First-principles data

## Au2 In2 S1 Se3 (No. 6)
PET-MAD-S 1.6+D3(BJ) (machine-learned potential) results
B$_0$: 23 GPa

## Mg1 Ni2 O3 (No. 12)
PBEsol results
B$_0$: 198 GPa

## Ge4 Rh4 Sc1 Ti1 (No. 65)
PBEsol results
B$_0$: 164 GPa

## Al2 Ni1 Pt1 (No. 225)
PBEsol results
B$_0$: 187 GPa